Cs2RuO2Cl4(100) surface [No. 139], 14.5 Å thick layer
functional: rev-vdW-DF2
remark: doubtful: it includes the strain energy of another functional's geometry
surface energy: 0.17 J/m2